Computed values

r2SCAN gives B migration by the interstitial mechanism in Zr in P63/mmc (at the highest saddle for diffusion in three dimensions, B next to 6 Zr) a lower local-mode energy ħω_⊥ of boron transverse to the path (frozen host) of 53 meV and an energy ħω of the higher of the two B modes transverse to the diffusion path (frozen lattice) of 78 meV.

r2SCAN gives B trapped at a vacancy of Nb in NbSi2 in P6222 (B next to 4 Si) a lowest of the three local vibrational mode energies of B (host atoms fixed) of 66 meV, a second-lowest of the three local vibrational mode energies of B (host atoms fixed) of 78 meV and an energy of the highest of the three local vibrational modes of B in a frozen host lattice of 84 meV.